Computed values

crystal & case & functional & remark & ZPE correction to E$_{perm}$ from F$_2$ gas [eV] \\
\hline
added fluorine atom in amorphous Ru$_{72}$B$_{28}$ & average over simulation cells & r²SCAN & not checked against measurements; a learned potential made the glass & 0.01 \\
added fluorine atom in amorphous Ta$_{50}$N$_{32}$O$_{18}$ & average over simulation cells & r²SCAN & not checked against measurements; a cell of the glass isn't fully settled; the settled glass's own saddles weren't calculated, which makes the barrier unsure; a learned potential made the glass & 0.02 \\